* WVS3Te in P3m1, phosphorus dopant on a sulfur site (site 5 of 6), 1 in 18: HSE06+D3(BJ) maximum site-projected spin moment 1.193 μ_B
* ZnVO3 in Pnma: DFT-PBEsol calculated band gap 0.00 eV
* ordered HfS$_{1.5}$Se$_{0.5}$ in P3m1, No. 156: evGW0@PBEsol calculated widest DOS gap near the Fermi level E$_{F}$ 1.394 eV, calculated occupied-unoccupied gap 1.394 eV
* ZrAu in P4/nmm, No. 129, point defect Pd$_{Au}$, sublattice concentration 1/16: DFT-r2SCAN a 3.533 angstrom, c 6.359 angstrom, mean distance between the dopant and its 14 nearest neighbours 3.117 angstrom, relative change in volume per atom -0.374 %
* CoPd in P-6m2, No. 187: DFT-PBEsol a 2.649 angstrom, c 4.193 angstrom, density 10.77 g/cm3, average nearest-neighbor distance ⟨d$_{NN}$⟩ 2.595 angstrom, mean nearest-neighbour (NN) distance of palladium for a coordination number of 12 2.622 angstrom
* Pb$_{4}$SnSe$_{2}$Te$_{3}$(010) surface in C2/m, No. 12, d$_{slab}$ = 8.9 Å: DFT-PBEsol electron affinity χ 3.91 eV
* Ir$_{5}$Rh$_{4}$ in I4/mmm, No. 139: DFT-r2SCAN calculated band gap 0.00 eV
* Mg$_{4}$RuRhIrAu in P2/m, No. 10: optB88-vdW calculated band gap 0.00 eV
* YScInN$_{3}$ in Pmmn, No. 59, point defect Sn$_{In}$, sublattice concentration 1/8: SCAN+rVV10 (remark: doubtful: it includes the strain energy of another functional's geometry) substitution energy 1.32 eV
* ZrVO$_{4}$ in C2/m, No. 12, neutral point defect v$_{Zr}$, 36-site supercell, all Δμ = 0 relative to the elemental phases: r2SCAN+rVV10 (remark: doubtful: it includes the strain energy of another functional's geometry) E$_{form}$ 9.12 eV
* W$_{2}$Mo$_{8}$Cr in C2/m, No. 12: BEEF-vdW D(E) averaged from about 0.4 eV below to about 0.4 eV above E$_{F}$ 0.678 states/eV per atom
* BaSr2Pd2 in Cmc21, (100) surface, 4.5 Å film: vdW-DF3-opt2 work function φ 2.37 eV